Calculated properties

Within RPBE, the (103) surface of YPd2P2 (I4/mmm) is found to have a RPBE ΔE_ads(*C) of 2.91 eV, a ΔE_ads(CH3) at the RPBE level of 0.72 eV and a RPBE adsorption energy of C relative to that of CH3 of 2.19 eV.
Within RPBE, the tetragonal PdGa5(110) surface (I4/mcm) is found to have a RPBE ΔE_ads(*C) of 3.72 eV, a ΔE_ads(CH3) at the RPBE level of 0.69 eV and a RPBE adsorption energy of C relative to that of CH3 of 3.03 eV.